Simulation summary

With r2SCAN meta-GGA, we obtain for Sr3Ni4Cu4 in I-43m, No. 217 an average Bader charge of Sr of 1.31 e, an average Bader charge of Ni of -0.42 e and an average Bader charge of Cu of -0.56 e.
Calculations on K3U3GeS8 in R-3m, No. 166 with r2SCAN+rVV10 yield an average Bader charge of K of 0.82 e, an average Bader charge of U of 2.04 e, an average Bader charge of Ge of 0.91 e and an average Bader charge of S of -1.18 e.
Calculations on Cu2MgAlS4 in I-42m, No. 121 with r2SCAN meta-GGA yield an average Bader charge of Cu of 0.63 e, an average Bader charge of Mg of 1.67 e, an average Bader charge of Al of 2.33 e and an average Bader charge of S of -1.32 e.
Calculations on La2Pt4GaP3 in P-4m2 with r2SCAN meta-GGA yield an average Bader charge of La of 1.65 e, an average Bader charge of Pt of -0.77 e, an average Bader charge of Ga of 0.53 e and an average Bader charge of P of -0.25 e.